Computed values

compound, space group, method, average DOS within approximately ±0.4 eV of the Fermi level [states/eV per atom]
Zr3Hf2Se7Te3, P1, rev-vdW-DF2, 0.203